[r2SCAN+rVV10] Sc2CoSi2 (P4/mbm), (100) surface, 9.1 Å film: density of states within about 0.2 eV of the Fermi energy = 0.713 states/eV per atom
[AM05] CaNiIn2(001) slab (Cmcm), 7.5 Å thick film (remark: doubtful): density of states within about 0.2 eV of the Fermi energy = 0.633 states/eV per atom
[OFR2] Mg2InN (P6_3/mmc): density of states within about 0.2 eV of the Fermi energy = 0.276 states/eV per atom
[GGA-PBEsol] SrGe, slab cut parallel to the (001) plane, around 10 angstroms thick, outermost strontium swapped out for calcium: density of states within about 0.2 eV of the Fermi energy = 0.424 states/eV per atom
[HSE] Nb4B2SnGe(11-20) slab (P-6m2), 4.9 Å thick film (remark: doubtful): density of states within about 0.2 eV of the Fermi energy = 0.315 states/eV per atom
[N12] PtPdZn4 (C2/m): density of states within about 0.2 eV of the Fermi energy = 0.288 states/eV per atom
[GGA-PBEsol] CaCuAl, slab cut parallel to the (100) plane, thickness ≈ 14 Å, indices referred to the ordered cell: density of states within about 0.2 eV of the Fermi energy = 0.478 states/eV per atom
[HISS] TiTaIr2(110) slab (P4/mmm), 4.1 Å thick film: density of states within about 0.2 eV of the Fermi energy = 0.777 states/eV per atom
[r2SCAN+D3(BJ)] Ca4Ag2Ga (R-3m): density of states within about 0.2 eV of the Fermi energy = 0.521 states/eV per atom
[optB88-vdW] In2Te (C2/m), (100) surface, 12.9 Å film: density of states within about 0.2 eV of the Fermi energy = 0.350 states/eV per atom
[GGA-PBEsol] Y3RuAu2 (P4/mmm): density of states within about 0.2 eV of the Fermi energy = 0.615 states/eV per atom, G_Hill = 39.85 GPa, Hill-averaged Young's modulus = 106.2 GPa, elastic modulus C11 = 160.8 GPa, elastic modulus C12 = 73.51 GPa, elastic modulus C13 = 81.01 GPa
[WC] Mg3Y4Bi (R-3m), (10-10) surface, 7.7 Å film: density of states within about 0.2 eV of the Fermi energy = 1.154 states/eV per atom
[SOGGA] AgCu8(0001) slab (R-3), 18.8 Å thick film: density of states within about 0.2 eV of the Fermi energy = 0.320 states/eV per atom
[GGA-PBEsol] MgTi4N5 (Immm), (001) surface, 14.9 Å film: density of states within about 0.2 eV of the Fermi energy = 0.398 states/eV per atom
[PBEsol+D3(BJ)] HgSn3SbAs(001) slab (P2_1/m), 8.9 Å thick film: density of states within about 0.2 eV of the Fermi energy = 0.506 states/eV per atom
[GGA-PBEsol] AgCu2 (P-3m1): density of states within about 0.2 eV of the Fermi energy = 0.293 states/eV per atom, avg. Fermi velocity v_F = 11.03 10⁵ m/s
[HSE] Ti2RuRh(110) slab (Fm-3m), 8.6 Å thick film: density of states within about 0.2 eV of the Fermi energy = 0.421 states/eV per atom
[r2SCAN+D3(BJ)] CaNbO3(001) slab (Pnma), 5.5 Å thick film: density of states within about 0.2 eV of the Fermi energy = 0.378 states/eV per atom
[GGA-PBEsol] ZrWMoN2 (Cc): density of states within about 0.2 eV of the Fermi energy = 0.448 states/eV per atom, G_Hill = 133.2 GPa, Hill-averaged Young's modulus = 348.2 GPa, ν_H = 0.307, longitudinal wave velocity of the polycrystalline aggregate = 6.586 km s⁻¹, polycrystalline transverse sound velocity = 3.472 km s⁻¹
[r²SCAN] SrRuP (P4/nmm), (100) surface, 4.0 Å film: density of states within about 0.2 eV of the Fermi energy = 0.802 states/eV per atom
[BLYP] YPd2Sb, slab cut parallel to the (11-20) plane, thickness ≈ 11 Å, indices referred to the ordered cell: density of states within about 0.2 eV of the Fermi energy = 0.591 states/eV per atom
[MS1] Pt2B(010) slab (Fddd), 10.7 Å thick film: density of states within about 0.2 eV of the Fermi energy = 0.388 states/eV per atom
[r2SCAN+D3(BJ)] Au5Ag(100) slab (Cmmm), 12.4 Å thick film: density of states within about 0.2 eV of the Fermi energy = 0.256 states/eV per atom
[r²SCAN] Fe2CoPt (I-4m2), (100) surface, 3.6 Å film: density of states within about 0.2 eV of the Fermi energy = 0.619 states/eV per atom, spin polarization near E_F = -46.79 %, largest on-site spin moment = 3.202 Bohr magnetons
[GGA-PBEsol] Mn2AuC(11-20) slab (R-3m), 5.8 Å thick film: density of states within about 0.2 eV of the Fermi energy = 0.589 states/eV per atom, spin polarization near E_F = -24.46 %, largest on-site spin moment = 2.615 Bohr magnetons
[HSE03] La4Ag3Cu(110) slab (P4/mmm), 13.1 Å thick film (remark: doubtful): density of states within about 0.2 eV of the Fermi energy = 0.849 states/eV per atom
[HSE] InPd4Sb3(100) slab (Imm2), 8.1 Å thick film: density of states within about 0.2 eV of the Fermi energy = 0.489 states/eV per atom
[r²SCAN] Hf5Te4(110) slab (I4/m), 22.5 Å thick film: density of states within about 0.2 eV of the Fermi energy = 0.501 states/eV per atom
[GGA-PBEsol] Sc2MoGa5 (I4mm): density of states within about 0.2 eV of the Fermi energy = 0.438 states/eV per atom, G_Hill = 44.23 GPa, Hill-averaged Young's modulus = 117.3 GPa, elastic modulus C11 = 143.8 GPa, elastic modulus C12 = 108.4 GPa, elastic modulus C13 = 79.83 GPa
[GGA-PBEsol] SnGe(0001) slab (P6_3/mmc), d_slab = 14.1 Å, hydrogen termination: density of states within about 0.2 eV of the Fermi energy = 0.026 states/eV per atom, E_surf with the bulk solid and H2 molecules as reference states = 0.416 J/m2
[HISS] Ba2RhNi(11-20) slab (R3m), 4.2 Å thick film: density of states within about 0.2 eV of the Fermi energy = 0.496 states/eV per atom, spin polarization near E_F = -3.99 %, largest on-site spin moment = 1.026 Bohr magnetons
[r²SCAN] HfAg4Zn5(110) slab (P4/mmm), 4.3 Å thick film (remark: doubtful): density of states within about 0.2 eV of the Fermi energy = 0.402 states/eV per atom